Within r2SCAN, a nitrogen atom occupying an oxygen lattice site next to a titanium atom occupying a hafnium lattice site in m-HfO2 (charge +2, at a 3-fold site of O, C1 symmetry, atom: the defect's N, with 1 O, 1 Ti and 1 Hf as neighbours) is found to have a single-atom (Einstein) wavenumber (stiffest axis, with all other atoms held) of 759 cm-1, a single-atom (Einstein) wavenumber (middle axis, with all other atoms held) of 563 cm-1 and a single-atom (Einstein) wavenumber (softest axis, with all other atoms held) of 370 cm-1.
Interstitial hydrogen next to an oxygen self-interstitial in α-Al2O3 (charge -1, C1 symmetry, atom: the defect's H, with 1 O as neighbours) was studied in r2SCAN, where its single-atom (Einstein) wavenumber (stiffest axis, with all other atoms held) equals 2954 cm-1, its single-atom (Einstein) wavenumber (middle axis, with all other atoms held) equals 1228 cm-1 and its single-atom (Einstein) wavenumber (softest axis, with all other atoms held) equals 920 cm-1.
A substitutional boron atom next to a substitutional sulfur atom in diamond cubic Si (Fd-3m) (charge +1, C3v symmetry, atom: the defect's B, with 3 Si as neighbours) was studied in r2SCAN, where its single-atom (Einstein) wavenumber (stiffest axis, with all other atoms held) equals 626 cm-1, its single-atom (Einstein) wavenumber (middle axis, with all other atoms held) equals 623 cm-1 and its single-atom (Einstein) wavenumber (softest axis, with all other atoms held) equals 331 cm-1.
A hafnium atom occupying a silicon lattice site next to an oxygen atom occupying a nitrogen lattice site in β-Si3N4 (P6_3/m) (charge -3, C1 but nearly Cs symmetry, atom: the defect's O, with 1 Si and 1 Hf as neighbours) was studied in r2SCAN, where its single-atom (Einstein) wavenumber (stiffest axis, with all other atoms held) equals 821 cm-1, its single-atom (Einstein) wavenumber (middle axis, with all other atoms held) equals 485 cm-1 and its single-atom (Einstein) wavenumber (softest axis, with all other atoms held) equals 292 cm-1.
A fluorine atom occupying an oxygen lattice site next to interstitial hydrogen in sinoite (Si2N2O) (charge -2, C1 symmetry, atom: the defect's H, with 1 Si as neighbours) was studied in r2SCAN (remark: the structure may be metastable in r2SCAN), where its single-atom (Einstein) wavenumber (stiffest axis, with all other atoms held) equals 1769 cm-1, its single-atom (Einstein) wavenumber (middle axis, with all other atoms held) equals 1106 cm-1 and its single-atom (Einstein) wavenumber (softest axis, with all other atoms held) equals 955 cm-1.
Within r2SCAN, Si on C's site next to interstitial O in 4H-SiC (P63mc) (4H polytype, charge 0, C1 symmetry, atom: the defect's Si, with 1 O and 3 Si as neighbours) (remark: the structure changed as it relaxed) is found to have a single-atom (Einstein) wavenumber (stiffest axis, with all other atoms held) of 658 cm-1, a single-atom (Einstein) wavenumber (middle axis, with all other atoms held) of 539 cm-1 and a single-atom (Einstein) wavenumber (softest axis, with all other atoms held) of 488 cm-1.
B on Si's site next to interstitial F in α-quartz SiO2 (P3221) (charge -1, C1 symmetry, atom: the defect's F, with 1 Si as neighbours) was studied in r2SCAN, where its single-atom (Einstein) wavenumber (stiffest axis, with all other atoms held) equals 633 cm-1, its single-atom (Einstein) wavenumber (middle axis, with all other atoms held) equals 291 cm-1 and its single-atom (Einstein) wavenumber (softest axis, with all other atoms held) equals 251 cm-1.